Simulation summary

[r2SCAN+rVV10] Si(100)-(2×1), with one H on each dimer atom, reaction Si-H* + Ni(acac)2 → Si-Ni(acac)* + Hacac (ligand exchange on a hydrogen-ended surface), 1.18 nm² cell: ZPE correction to the adsorption energy of the unreacted adsorbed state = -0.01 eV, zero-point correction to ΔE_rxn, from the separated reactants to the separated products = 0.04 eV
[LDA] perovskite CaTiO3 with 2 Ca replaced by Bi and 2 Ti by Sc in a supercell of 8 formula units, one quasi-random cell, stress-free, space group P1, pseudocubic axes a ≤ b ≤ c (remark: not checked against measurements): unit-cell dimension a = 3.823 Å, unit-cell dimension b = 3.828 Å, c lattice parameter = 3.836 Å, V/f.u. = 56.13 Å^3
[transition-state theory with Eckart tunneling on ωB97M-V//ωB97X-D3(BJ)] gas-phase reaction Hf(CH3O)(MeCp)2(CH3) + cyclo[NHSiH2NHSiH2] → Hf(NHSiH2NHSiH2(cyclo[C(CH3)CHCHCHCH]))(CH3O)(MeCp)(CH3), second reactant: a molecular model of a silazane ring of two Si; surface modeled: silicon nitride (remark: not checked against measurements; another of the model's groups binds in the highest saddle, which may lie too low; a structure keeps a stray imaginary mode; part of the path wasn't followed, so the barrier may be higher): log₁₀[k_∞(100 °C)/(cm³ molec⁻¹ s⁻¹)] = -29.4, log₁₀[k_∞(200 °C)/(cm³ molec⁻¹ s⁻¹)] = -26.7, log₁₀[k_∞(300 °C)/(cm³ molec⁻¹ s⁻¹)] = -24.8, log₁₀[k_∞(400 °C)/(cm³ molec⁻¹ s⁻¹)] = -23.5
[PBEsol on HSE06 geometries] monoclinic hafnium(IV) oxide [P2_1/c], complex of a substitutional Nb impurity at the Hf site and a substitutional Y impurity at the Hf site, charge +1, spin 1/2, about C1 symmetry, nucleus: Hf with 7 O at 2.03 to 2.29 Å, 2.14 Å from the atom with the most spin: Voronoi spin population of the atom = -0.010 electrons
[a mean-field microkinetic model on r2SCAN+rVV10//rev-vdW-DF2 (worse than guessing on published processes)] three-step thermal ALD of CoSi2 with CoH(PF3)4, Si2Cl6 and H2 pulses, in that order, on Si-terminated CoSi2(111), doses: 10 Pa for 2 s then 100 Pa for 10 s then 100 Pa for 10 s, with 5 s purges (remark: this model missed its lab check; growth from the precursor alone may be false; no growth of CoSi2; that may be false, as this functional puts deposition too far uphill): net Co growth per cycle at 100 °C = 0.00 atoms/nm², net Si growth per cycle at 100 °C = 0.00 atoms/nm², net Co growth per cycle at 200 °C = 0.00 atoms/nm², net Si growth per cycle at 200 °C = 0.00 atoms/nm², net Co growth per cycle at 300 °C = 0.00 atoms/nm², net Si growth per cycle at 300 °C = 0.00 atoms/nm²
[HSE06 on HSE06+D3(BJ) geometries] a-HfO2/ML-WS2, W atom (bonded to 5 S at 2.37 to 2.42 Å; 2.4 Å from the defect's centre; 3.0 Å into the monolayer WS2 from the other interface) at an S vacancy (charge -1; spin moment 1 μB; 1.5 Å into the monolayer WS2 from the interface) in a stack (remark: one small model of the interface): ground-state intrinsic atomic orbital charge q_IAO of W = 0.33 e
[PBEsol at r2SCAN's lattice] monoclinic zirconium(IV) oxide, complex of a substitutional Ga impurity at the Zr site and a substitutional N impurity at the O site, charge +4, at a 3-fold site of O, C1 symmetry, local vibrational mode: the 3rd highest of 3 (remark: its lab check passed, but had no case like this; the structure may be metastable in r2SCAN; may lie within the host's longitudinal optical band): harmonic wavenumber ν̃ = 813 1/cm
[BEEF-vdW on rev-vdW-DF2 geometries] bare Rh(111), ordered monolayer of the alkyne C14H26 (R-C≡CH → RCC* + ½ H2, R = dodecyl), 4.02 molecules per nm², 1 per cell (remark: this kind of calculation missed its lab check; such changes were mostly too negative): work-function modification Δϕ due to the coating = -1.34 eV
[optB86b-vdW] parallel bilayer of GaSe-type GaTe midway between AbbA BccB and AbbA CaaC stacking, sites lettered from the bottom, anions in capitals (remark: not checked against measurements; sensitive to the choice of valence shells): ΔE vs. AbbA BccB stacking = 20.43 meV per unit cell, interlayer spacing d (between the facing atomic planes) = 3.550 Å
[LDA] RP-phase Sr4Ti3O10 co-doped with 1 La at the Sr site and 1 Sc at the Ti site per 2 f.u., lowest arrangement found, stress-free, space group P1, the ideal Ruddlesden-Popper cell's axes a ≤ b, single domain at 0 K and fixed strain (remark: the same calculation in r2SCAN+rVV10 missed its lab check; the Ruddlesden-Popper cell can't hold tilts that may lower it; the cell is polar, so this may be a frozen ferroelectric's response): large-signal ε_r (E ∥ a, ±1 MV/cm) = 93.1, electric-field-induced polarisation at 1 MV/cm along the stiffer of the ±a directions = 7.86 μC/cm², ESD at 1 MV/cm along a (stiffer bias polarity) = 3.73 J/cm³, P_ind at 1 MV/cm along the more polarizable of +a and −a = 8.46 μC/cm², ESD at 1 MV/cm along a (softer bias polarity) = 4.15 J/cm³
[r2SCAN] molybdenite (moly disulfide) [P6_3/mmc], vacancy on the S sublattice, net spin 0 μB at charge 0 and 1 μB at charge -1 (remark: may be a broken-symmetry spin state; such values missed their lab check): emission linewidth at 0 K for electron capture by the 0 charge state = 0.10 eV, full width at half maximum of the emission band at 0 K for hole capture at charge -1 = 0.09 eV
[ωB97M-V//ωB97X-D3(BJ)] homogeneous gas-phase protolytic reaction between BBr(OH)2 and H2O producing B(OH)3 and HBr: transmission coefficient κ (Eckart tunneling, highest TS, 100 °C) = 1.1, transmission coefficient κ (Eckart tunneling, highest TS, 200 °C) = 1, transmission coefficient κ (Eckart tunneling, highest TS, 300 °C) = 1, transmission coefficient κ (Eckart tunneling, highest TS, 400 °C) = 1
[transition-state theory on r2SCAN+rVV10] hydroxylated anatase TiO2(001) with 4.7×10¹⁴ cm⁻² terminal OH groups, reaction OH* + phenol → OPh* + H2O (surface group's replacement), 1.28 nm² cell (remark: not checked against measurements; the products lie above the transition state): log10 of the gas-surface reaction rate in s⁻¹ per free site at a reactant gas pressure of 1 Torr and 200 °C = 4.4, log10 of the gas-surface reaction rate in s⁻¹ per free site at a reactant gas pressure of 1 Torr and 300 °C = 3.6, log10 of the gas-surface reaction rate in s⁻¹ per free site at a reactant gas pressure of 1 Torr and 400 °C = 3.1, log10[k(100 °C)/s⁻¹], starting from the adsorbed state = 6.9, log10[k(200 °C)/s⁻¹], starting from the adsorbed state = 8.1, log10[k(300 °C)/s⁻¹], starting from the adsorbed state = 8.9
[LAK on r2SCAN geometries] amorphous InGaZnO_x (In/Ga/Zn molar ratio 1/3/6), O atom (bonded to 1 Ga and 3 Zn; 2.78 Å from the defect) at interstitial H (charge -1; as H on metal; nearest metals Zn at 1.7 Å, Zn at 1.8 Å, Zn at 1.9 Å, Zn at 2.4 Å and Ga at 3.1 Å) (remark: such values missed their lab check; a learned potential made the glass; usually not the lowest form at this charge; includes a lasting rearrangement of the glass): ¹⁷O quadrupole coupling constant (C_Q) = -2.97 MHz
[HSE06-D3(BJ)//r2SCAN+rVV10] crystalline MgF2 [P42/mnm], etch reaction MgF2(s) + 2 HI(g) → MgI2(g) + 2 HF(g) (remark: only r2SCAN+rVV10 has a lab check's verdict): total reaction energy per atom removed = 3.47 eV
[PBEsol] titanium-containing Σ = 5 (001) twist boundary in face-centred cubic Cu, substituting for Cu, 1.56 solute atoms per nm² (remark: the functionals differ on the solute's moment): Ti dopant magnetic moment = 0.00 Bohr magnetons
[r2SCAN+rVV10] stibnite Sb2S3 [Pnma], Pd on Sb's site, on the 4c site with 5 S neighbours at a mean 2.70 Å: Q_Bader(Pd), q = +1 = 0.58 e, Q_Bader(Pd), q = 0 = 0.54 e, Q_Bader(Pd), q = -1 = 0.43 e, Q_Bader(Pd), q = -3 = 0.00 e
[RPBE] interfacial P at coincident Rh(111)/TiN(001), one solute atom per 1.00 nm², matched at 16:11 surface cells, rotated by 4.3°, TiN strained by 2.4% and -0.8% (remark: the same calculation in r2SCAN missed its lab check; an idealized interface, with no sites tried inside the TiN): change in Griffith work of interfacial separation per solute atom (Rice-Wang, negative if embrittling), solute on the TiN fracture surface = 1.35 eV
[r2SCAN] a-Ga-Zn-O (cation ratio Ga:Zn = 5:1), Ga atom (bonded to 3 O and 1 H; to 4 O without the defect; 1.73 Å from the defect) at an O vacancy holding two H (charge +2; as one H on metal and a hydroxyl; the missing O was bonded to 3 Ga; nearest metals Ga at 1.8 Å, Ga at 1.8 Å, Ga at 2.5 Å, Ga at 3.3 Å and Ga at 3.4 Å) (remark: such values missed their lab check; a learned potential made the glass): ⁷¹Ga C_Q = 26.3 MHz, asymmetry parameter η of the electric field gradient tensor = 0.79
[ωB97X-D3(BJ)] gaseous WO((CH3)3CNH)F3: permanent dipole moment = 5.72 D
[r2SCAN with semicore states] amorphous InGaZnO_x (In/Ga/Zn molar ratio 1/1/2), O atom (bonded to 1 Ga and 3 Zn at 1.85 to 2.15 Å), defect-free, quenched sample 8 (remark: such values missed their lab check; a learned potential made the glass): ¹⁷O quadrupole coupling constant (C_Q) = 2.66 MHz
[HSE06] bixbyite In2O3 [Ia-3], Hf on In's site next to interstitial O, in its lowest form at each charge (remark: not checked against measurements): (−/+) charge transition level above the VBM = 2.07 eV, pressure coefficient of the (+1/-1) charge transition level with respect to the valence band edge = 0 meV/GPa, shift per unit pressure of the (+1/-1) trap depth measured from the conduction band edge, E_C − E_T = 37 meV/GPa
[RPBE-D3//r2SCAN+rVV10] RuCp2 adsorbed on bare zinc-blende ZnS(110), coverage 0.82 per nm², intact (remark: the same calculation in r2SCAN+rVV10 missed its lab check): E_slab+ads − E_slab − E_ads,free = -0.63 eV
[r2SCAN+rVV10] clean (11-20) surface of AlN, reaction C3H8(g) → CH(CH3)2* + H* (dissociative adsorption; CH(CH3)2 goes to the Al atom and H to the N atom) at two bonded surface atoms (bare Al and bare N), 1.07 nm² cell: transition-state shift in the cell's outward dipole with respect to the surface before the reaction step = 0.01 e Å, change in the supercell's outward dipole moment upon forming the adsorbed products from the surface before the step = -0.07 e Å
[RPBE//r2SCAN+rVV10] α-AlF3(01-12) at the hexacoordinated surface site, reaction Al* + 3 F* + PMe3(g) → Al vacancy + AlF3(PMe3)(g) at a top Al atom (originally bonded to 6 F), 1.92 nm² cell (remark: not checked against measurements): total reaction energy per atom removed = 2.01 eV
[LAK on r2SCAN geometries] a-In-Zn-O (cation ratio In:Zn = 1:3), O atom (bonded to 1 In and 3 Zn; 3.25 Å from the defect) (the lower in coupling of 2 such) at an O vacancy holding one H (charge +1; as H on metal; the missing O was bonded to 1 In and 3 Zn; nearest metals Zn at 2.0 Å, Zn at 2.1 Å, In at 2.4 Å, Zn at 2.8 Å and Zn at 3.4 Å) (remark: such values missed their lab check; a learned potential made the glass): ¹⁷O quadrupole coupling constant (C_Q) = -1.91 MHz
[r2SCAN-D4/SMD//B3LYP-D4] Si–O bond cleavage in Si(OH)2F-OSiH3 (a cluster model of SiO2) by OH⁻ in aqueous solution, 4 further explicit waters, etchant at 1 mol/L, associative path (remark: this method missed its lab check): Gibbs free energy of activation ΔG‡ at 25 °C for the greatest climb from the reactants or any previously reached minimum = 58.5 kJ/mol, log10 of the Eyring rate constant per bond (s⁻¹) at 25 °C and 1 M etchant = 2.5
[HSE06] C (carbon) [Fd-3m], complex of an As substitutional and the C self-interstitial, in its lowest form at each charge (remark: the spin is unsure): ΔV_rel (q = +1, E_F = E_V) = 21.0 Å^3, relaxation volume (charge state +1, electron reservoir at the CBM) = 21.8 Å^3, minimum dE_f/dε over defect orientations for biaxial tensile strain in the (001) plane, q = +1, E_F at the VBM = -1274 meV/%, maximum dE_f/dε over defect orientations for biaxial tensile strain in the (001) plane, q = +1, E_F at the VBM = -704 meV/%, lowest slope of formation energy vs. tensile strain among defect orientations, uniaxial stress along [110], charge +1, Fermi level at the valence band maximum = -677 meV/%, maximum strain derivative of the defect formation energy over orientations, uniaxial tension along [110], charge state +1, Fermi level at the VBM = -326 meV/%
[PBEsol on HSE06 geometries] h-BN [P63/mmc], C on N's site next to interstitial H, at the measured lattice, charge -1, spin 1/2, about C3v symmetry, nucleus: N with 3 B at 1.44 to 1.45 Å, 5.16 Å from the atom with the most spin, mean of 3 alike (remark: this charge is never the stable one): isotropic hyperfine parameter A_iso of ¹⁴N = 1.13 MHz, axial part b of the ¹⁴N hyperfine interaction (A∥ = a_iso + 2b) = 0.11 MHz, quadrupolar coupling constant C_Q for nitrogen-14 = 0.13 MHz, Voronoi spin population of the atom = 0.004 electrons
[HSE06 ΔSCF on r2SCAN geometries] a-In-Ga-O (cation ratio In:Ga = 1:2), O atom (neighbours Ga at 1.93 Å (which has 5 O), Ga at 2.04 Å (5 O), In at 2.28 Å (6 O), In at 2.32 Å (6 O)), defect-free, quenched sample 4 (remark: not checked against measurements; a learned potential made the glass): core-electron binding energy shift ΔCEBE of O 1s from the O mean in the defect-free film = 0.39 eV
[G0W0@ωB97X-D3(BJ)//ωB97X-D3(BJ)] gaseous Re(OMe), name: methoxorhenium (remark: not checked against measurements): negative of the energy of occupied level 13 relative to vacuum, counted from the highest, degenerate levels grouped = 30.6 eV
[r2SCAN] amorphous In-Ga-Zn oxide (In:Ga:Zn = 1:2:1), O atom (bonded to 1 In and 2 Ga; 3.71 Å from the defect) at an O vacancy holding one H (charge -1; as H on metal; the missing O was bonded to 1 In, 1 Ga and 1 Zn; nearest metals In at 1.6 Å, Zn at 1.9 Å, Ga at 2.1 Å, Ga at 3.1 Å and Ga at 3.3 Å) (remark: not checked against measurements; a learned potential made the glass; it may ionize in a larger cell; metals trap two of the electrons, and in HSE06 such forms are almost never as stable as charge +1; includes a lasting rearrangement of the glass; without the cell's charged background, about 0.2 eV higher per unit of positive charge; with the core hole its sign may differ): O 1s BE shift (initial state only) vs. mean O BE of the defect-free film = 0.24 eV, O 1s binding energy shift without final-state effects, relative to the same atom in the absence of the defect = -0.04 eV